GeBi3SbTe7 (P3m1), biaxially strained by -2.25% in the (0001) plane; LDA; electron effective mass: 0.11 electron masses
GaAlO3 (Cm), biaxially strained by -0.8% in the (100) plane; PBEsol; electron effective mass: 0.32 electron masses
WMoSeTe3 (P3m1), biaxially strained by -1% in the (0001) plane; LDA; electron effective mass: 0.47 electron masses
rutile HfO2 (P42/mnm), +2% uniaxial strain along [110]; GLLB-SC; electron effective mass: 0.84 electron masses
BaSrHf2O6 (P4/mmm); rev-vdW-DF2; electron effective mass: 0.46 electron masses
FeAs2 (Pnnm); PBE (remark: doubtful: the gap is so narrow that the bands may be inverted); electron effective mass: 1.37 electron masses
Sc4InB2N7 (Cm); PBE; electron effective mass: 0.66 electron masses
ScGe2SbTe5 (P3m1), biaxially strained by +0.5% in the (10-10) plane; rev-vdW-DF2 (remark: doubtful: the k-points may have missed a band edge, or a crossing of bands); electron effective mass: 0.64 electron masses